* NbPb2YO6 (C2/m): PBEsol formation energy -2.35 eV per atom
* NaICl6 (R-3): HSE06 formation energy -0.52 eV per atom
* BaSr2Zn (P4/mmm): MACE-MPA-0 (machine-learned potential) formation energy -0.09 eV per atom
* VZrB4 (Immm): HSE06 formation energy -0.85 eV per atom
* Cs2Te5 (C2/m): SCAN (remark: doubtful: it includes the strain energy of another functional's geometry) formation energy -0.67 eV per atom
* AlTlMgSeTe3 (P1): r2SCAN+D3(BJ)-ATM formation energy -0.61 eV per atom
* Sn3HfS8 (R-3m): optB86b-vdW (remark: doubtful: it includes the strain energy of another functional's geometry) formation energy -0.81 eV per atom
* Al2In3P2As3 (R3m): OFR2 formation energy -0.40 eV per atom
* In3CrNb2Hf6 (Cmmm): HSE06 formation energy -0.07 eV per atom
* BiKTe2 (R3m): PBEsol formation energy -0.59 eV per atom
* ZnRhSc2 (P4/mmm): r2SCAN+rVV10 formation energy -0.74 eV per atom
* RhMnBaP2 (I-4m2): PBEsol formation energy -0.97 eV per atom
* Ba4O3F (Pm-3m): SevenNet-0 (machine-learned potential) formation energy -2.59 eV per atom
* AlGa2ZnBa (I-4m2): HSE06 (remark: doubtful: it includes the strain energy of another functional's geometry) formation energy -0.41 eV per atom
* SrCaNCl (R3m): PBEsol formation energy -1.59 eV per atom
* Cu3Ni3Ru3Nb2Ta (P-1): rev-vdW-DF2 (remark: doubtful: it includes the strain energy of another functional's geometry) formation energy -0.16 eV per atom
* TiZrRa2O6 (Fm-3m): r2SCAN formation energy -3.40 eV per atom
* SnZrSe3Te (P3m1): LDA formation energy -0.75 eV per atom
* Al2V3Ti3C4 (P-3m1): r2SCAN+SOC formation energy -0.78 eV per atom
* Sr2RbCsAs2 (P4mm): LAK formation energy -0.91 eV per atom
* Nb2TaHfN4 (P4mm): PET-OMat-S (machine-learned potential) formation energy -1.17 eV per atom
* SnGa2GeSe2 (R3m): r2SCAN+rVV10 formation energy -0.36 eV per atom
* Cu2HgTe2 (Pmmn): HSE06 formation energy 0.01 eV per atom
* Cd5SeTe4 (R3m): PET-OMat-S (machine-learned potential) formation energy -0.48 eV per atom
* TiZr3Si4 (Pm): r2SCAN formation energy -0.92 eV per atom
* CGeSi3 (R3m): mBEEF (remark: doubtful: it includes the strain energy of another functional's geometry) formation energy 0.36 eV per atom
* Al3InP2Sb2 (C2): HSE06 (remark: doubtful: it includes the strain energy of another functional's geometry) formation energy -0.41 eV per atom
* AuScO2 (R-3m): LDA formation energy -2.48 eV per atom
* P2O2S (P-3m1): LDA (remark: doubtful: it includes the strain energy of another functional's geometry) formation energy -0.71 eV per atom
* Mo3W5 (Pmm2): HSE06 formation energy 0.12 eV per atom
* ZnCdMgSe3 (Cm): PBEsol formation energy -0.81 eV per atom
* ZrW (Fd-3m): r2SCAN+SOC formation energy 0.18 eV per atom